AgAu2Cd2MgY3 in Amm2, No. 38, ordering with Amm2 symmetry, 33% of pairs unlike / PET-MAD-S 1.6 (machine-learned potential) / relative energy taking the Amm2 atomic ordering with 67% unlike-species pairs as zero 5.590 meV per atom
Hg2Mg4SeTe5 in Cm, No. 8 / GGA-PBEsol / calculated minimum direct band gap 0.750 eV
Ge4PoSTe2 in Fmm2, No. 42, under biaxial strain of +0.8% in the (001) plane / MN15 (remark: doubtful: the result may owe much to the strain of another method's geometry) / calculated E_g 1.86 eV
Ga4Al2PSb5 in P3m1 / MS2 (remark: doubtful: it includes the strain energy of another functional's geometry) / formation enthalpy -0.19 eV per atom
Mg3S2Se4Zn3 in Cm, No. 8 / MACE-MPA-0 (machine-learned potential) / minimum optical phonon frequency ω_min at the Γ point (imaginary modes negative) 51.33 cm⁻¹
AlHf2MgNi4 in P-31m, No. 162 / GAM (remark: doubtful: it includes the strain energy of another functional's geometry) / formation enthalpy -0.26 eV per atom
TaNbVWTe8 in Cm / HSE / net magnetization 0.11 μB/atom
Ag2Ba3Pd2 in Immm, No. 71 / r²SCAN / volumetric mass density 6.553 g/cc / mean nearest-neighbour distance 3.023 Å / unit-cell edge length a 4.559 Å / length of lattice vector b 4.680 Å / unit-cell parameter c 19.97 Å / average Ag-site bond length (3 nearest neighbors) 2.764 Å
Hg3MnSe4 in P-43m, No. 215, AFM stacking of FM (111) layers / HSE / calculated E_g 0.68 eV
Cl2F6Ru in R-3, No. 148 / r²SCAN+D3(BJ) / spin polarization near the Fermi level 100 % / maximum spin magnetic moment on a single atom 1.956 Bohr magnetons
tetragonal Ge3Nb5, under biaxial strain of +0.5% in the (100) plane / PET-MAD-S 1.6 (machine-learned potential) / strain energy 0.914 meV per atom / average in-plane stress (σ_xx + σ_yy)/2 (tensile > 0) 1.750 GPa
SSe3TiZr in Pm, No. 6 / MACE-MPA-0 (machine-learned potential) (remark: doubtful: it includes the strain energy of another functional's geometry) / formation enthalpy -1.25 eV per atom